r2SCAN run on Pd3AgB (space group Pm-3m) finished: Pd–B nearest-neighbor distance = 2.08 Å, Pd–Ag nearest-neighbor distance = 2.94 Å
HSE06 run on Sr2BiCmO6 (space group P21/c, monoclinic) finished: computed minimum direct band gap = 2.75 eV
r2SCAN+rVV10 run on C12H14N4O3 (space group P-1, triclinic) finished: formation energy per atom = -0.18 eV atom⁻¹
r2SCAN+U run on Co5CuLi4O12 (space group C2/m, monoclinic) finished: electron m* (∥ a) = 9.7 mₑ, m_e* along b = 35 mₑ
r2SCAN run on MgRh3Sn2 (space group Cmmm, orthorhombic) finished: bare plasma frequency ω_pl = 4.75 eV, rms electron group velocity at E_F = 6.85 ×10⁵ m/s, ρ_0λ product = 16.1 ×10⁻¹⁶ Ω m², ω_p,min = 3.50 eV, largest intraband plasma frequency = 6.32 eV, product of resistivity and electron mean free path along the most favourable axis = 9.42 ×10⁻¹⁶ Ω m²
r2SCAN run on O45S8Ta8 (space group R-3, rhombohedral) finished: SOC-corrected cohesive energy = 5.55 eV atom⁻¹
HSE06 run on NO4Pr (space group Aem2, orthorhombic) (remark: 4f levels left out) finished: computed band gap E_g = 4.68 eV
r2SCAN+rVV10 run on Br2Ca2O2Zn (space group I4/mmm, tetragonal) finished: m* of holes parallel to the (001) plane = 0.48 mₑ
r2SCAN run on As2CoRhZr2 (space group Pm, monoclinic) finished: atomic volume = 17.5 A^3/atom
r2SCAN run on BaGa2Ge2Sr2 (space group Immm, orthorhombic) finished: elastic shear modulus = 33.5 GPa, Young's modulus = 80.1 GPa, Poisson's ratio = 0.20, ρ_calc = 4.93 g/cm^3, K = 43.8 GPa, A^U = 0.09
r2SCAN+rVV10 run on Ba8Te4Se3S (space group R-3m) finished: hull distance = 19 meV/atom, E_coh = 4.68 eV atom⁻¹, ρ_calc = 5.00 g/cm^3, E_form (SOC) = -2.239 eV atom⁻¹
r2SCAN run on Al24La4Pd9 (space group P-1, triclinic) finished: La 5d electron count per atom (filled states) = 2.6, occupied La 5d band centre relative to E_F = -2.32 eV, La 4f electron count per atom (filled states) = 0.1, occupied La 4f band centre relative to E_F = -1.89 eV, Pd 4d electron count per atom (filled states) = 9.2, occupied Pd 4d band centre relative to E_F = -4.20 eV
r2SCAN run on NiPt8 (space group I4/mmm) finished: formation energy per atom = -0.02 eV atom⁻¹
r2SCAN run on HfRhZr2 (space group P4/mmm, tetragonal) finished: wavelength of the reflectance dip = 390 nm, R at the reflectance dip = 43 %
r2SCAN+rVV10 run on BrGdS (space group P21/c, monoclinic) finished: electron effective mass along [001] = 3.2 mₑ, m_e* along b = 7.6 mₑ, m_e* (⊥ bc) = 31 mₑ
r2SCAN run on Ba3CdTc2O9 (space group P-3m1) finished: electron DOS mass m_de = 5.2 mₑ, effective DOS N_c (T = 300 K) = 3e+20 cm^-3, splitting between the lowest CB and the next like-spin CB = 0.01 eV, effective mass of holes = 3.6 mₑ, effective hole mass for density of states calculations = 8.2 mₑ, hole effective density of states (Nv) at 300 K = 5.9e+20 cm^-3
r2SCAN run on In4Lu5Pd2 (space group Pbam, orthorhombic) finished: bare plasma frequency ω_pl = 3.17 eV, rms electron group velocity at E_F = 4.19 ×10⁵ m/s, ρ_0λ product = 22.6 ×10⁻¹⁶ Ω m², ω_p,min = 1.98 eV, largest intraband plasma frequency = 4.44 eV, product of resistivity and electron mean free path along the most favourable axis = 13.2 ×10⁻¹⁶ Ω m²
r2SCAN+rVV10 run on Zn3In2Se6 (space group R3) finished: elastic tensor component C15 = -0.6 GPa
r2SCAN run on CLa2Mo2Si2 (space group C2/m, monoclinic) finished: atomic volume = 19.5 A^3/atom
r2SCAN run on Ge2La3Si2 (space group C2/m, monoclinic) finished: partial DOS of La 5d states at E_F per eV and La atom = 0.44, partial DOS of La 4f states at E_F per eV and La atom = 0.072, partial DOS of Ge 4s states at E_F per eV and Ge atom = 0.013, partial DOS of Ge 4p states at E_F per eV and Ge atom = 0.21, partial DOS of Si 3p states at E_F per eV and Si atom = 0.14
r2SCAN run on AlLa (space group Cmcm, orthorhombic) finished: La 5d electron count per atom (filled states) = 2.3, occupied La 5d band centre relative to E_F = -1.65 eV, La 4f electron count per atom (filled states) = 0.1, occupied La 4f band centre relative to E_F = -1.12 eV, Al 3p electron count per atom (filled states) = 2.1, occupied Al 3p band centre relative to E_F = -2.07 eV
r2SCAN+rVV10 run on Ag2K2Te3 (space group Cmcm, orthorhombic) finished: Ag–Te nearest-neighbor distance = 2.80 Å, K–Ag nearest-neighbor distance = 3.37 Å, K–Te nearest-neighbor distance = 3.50 Å
r2SCAN shifted to the HSE06 gap run on K2Li14O14Zr3 (space group Immm, orthorhombic) finished: n(0) = 1.76, optical permittivity ε_opt = 3.11, real refractive index (589 nm) = 1.79, long-wavelength refractive-index anisotropy = 0.009, birefringence (λ = 589 nm) = 0.010, Abbe value = 43
r2SCAN run on Li2PtO3 (lithium platinate) (space group C2/m, monoclinic) finished: electron DOS mass m_de = 2.3 mₑ, effective DOS N_c (T = 300 K) = 8.9e+19 cm^-3, energy of the next conduction band above the lowest one = 0.26 eV, effective mass of holes = 4.1 mₑ, effective hole mass for density of states calculations = 8.3 mₑ, hole effective density of states (Nv) at 300 K = 6e+20 cm^-3